DFT results

## Si2N2O [Cmc21], N on O's site, charge 0, Cs symmetry
RPBE at r2SCAN's lattice results
average distance between the defect N atom and 2 neighboring Si atoms: 1.690 Å

## bare Ru(0001), band of the rock of CH3 bonded to N (mixed with the Ta-N stretch of N bonded to two C, Ru and Ta; the 4th highest in wavenumber of 4 such; one mode per cell) at the reacting site after the step Ta(NMe2)5 → Ta(NMe2)4* + NMe2*, 1.0 nm² cell
GGA-PBEsol results
remark: such values missed their lab check in r2SCAN+rVV10; another conformer than in r2SCAN+rVV10; the product may have lower forms
harmonic vibrational frequency: 537 cm^-1